First-principles data

r2SCAN+rVV10 gives H-saturated 4H-SiC(000-1) (one H on each topmost C) after 2.0 H/nm² of adsorption (0.98 nm² cell) (remark: a rebuilt layer, which a real surface needn't reach; from a provisional projection; on the hexagonally stacked one of this polytype's two terraces) a mean ICOHP of the intact back bonds to C before the modification (surface Si bonded to 1 H of the added atoms) of -7.27 eV and a mean ICOHP of the intact back bonds to C after the modification (surface Si bonded to 1 H of the added atoms) of -7.02 eV.